Simulation summary

1. BiGe2O6 in P-31m, element: Bi: r²SCAN, with a core hole average Bi 4f7/2 binding energy (core-hole method) 156.68 eV, range of Bi 4f7/2 core-level binding energies across sites 0.00 eV